[r²SCAN-D4//ωB97X-D3(BJ)] the gas-phase protolysis MoCl4 + (CH3)3CNH2 → Mo((CH3)3CNH)Cl3 + HCl (remark: the same calculation in ωB97M-V missed its lab check on activation energies): transition-state enthalpy relative to the separated reactants at 298 K for the triplet pathway = 27.3 kJ/mol
[CCSD(T)//PBE0-D3(BJ)] the gas-phase reaction InH2(SMe) → InH + MeSH (remark: not checked against measurements): H_TS − H_reactants at 298 K, single step = 180.4 kJ/mol